At the r²SCAN+rVV10 level, a free-standing (001) film of 6 cation layers cut from polar orthorhombic (Pca21) Hf0.5Zr0.5O2 (polar axis c, Hf and Zr in alternate planes, at +3% biaxial strain, with 1 × (OH⁻ added on the positive face and H⁺ added on the negative face) per 28 Å² cell) (remark: not checked against measurements; sensitive to the arrangement of H) shows an electron potential energy in vacuum outside the positive polar surface minus that outside the negative one of 0.69 eV.
According to r²SCAN on r²SCAN+rVV10 geometries, a free-standing HfO₂ slab (parent phase: polar orthorhombic Pca21, orientation: (111), cation layers: 5) (polar axis c, in-plane lattice relaxed, with areas as cut, with 1 × (OH⁻ added on the positive face and H⁺ added on the negative face) per 45 Å² cell) (remark: not checked against measurements; sensitive to the arrangement of H) has an electron potential energy in vacuum outside the positive polar surface minus that outside the negative one of 0.04 eV.
According to r²SCAN on r²SCAN+rVV10 geometries, a free-standing ZrO₂ slab (parent phase: polar orthorhombic Pca21, orientation: (101), cation layers: 8) (polar axis c, with 1 H2O taken up on each face and 1 × (H⁺ taken off on the positive face and H⁺ added on the negative face) per 37 Å² cell) (remark: not checked against measurements; sensitive to the arrangement of H) has an electron potential energy in vacuum outside the positive polar surface minus that outside the negative one of -0.44 eV.